First-principles data

Task: estimate the r2SCAN+rVV10 result for the band of the torsion of OH bonded to Hf (one mode per cell) at the reacting site before the step Hf-O-H* + InMe3 → Hf-O-InMe2* + CH4 (earlier: HfCl4 binds at O-H and loses Cl as HCl, then H2O replaces the grafted group's Cl with OH, releasing HCl (three times)) on α-cristobalite SiO2(101) surface with 4.9 single silanol groups per nm² (1.6 nm² surface cell) (remark: not checked against measurements; less sure, as it couples to atoms that were held).
Answer: IR intensity per cell from the dynamic dipole normal to the surface 24 km/mol